DFT results

Task: estimate the r2SCAN result for LaRuSi$_2$ (10-1) (P2$_1$/m) (La termination above Ru).
Answer: direction-averaged surface stress (tensile positive) 1.8 N/m

Task: estimate the r2SCAN result for Sr$_5$Rh$_{14}$B$_{10}$ (001) (Fmmm) (half a layer of Rh termination above Sr).
Answer: direction-averaged surface stress (tensile positive) 1.9 N/m

Q: What does r2SCAN give for MnCoB$_3$ (010) (Cmcm) (Co termination above B)?
A: The direction-averaged surface stress (tensile positive) is 3.7 N/m.

Q: What does r2SCAN give for beta-BiTaO$_4$ (001) (O termination above Bi, O, O, Ta and O)?
A: The direction-averaged surface stress (tensile positive) is 1.1 N/m.